First-principles data

compound	system	functional	remark	transition level above valence band of 4H-SiC (0/-1) [eV]
interstitial oxygen near the 4H-SiC(11-20)/SiO2 interface	1.7 Å into amorphous SiO2 from interface 1, bonded to 1 O + 1 Si at charge 0 and to 2 Si at charge -2	r²SCAN	one site in one model; one charge is only metastable; its rebonding leaves an atom further out short of a bond; its depth differs with its charge; the same calculation in HSE06 missed its lab check	-0.07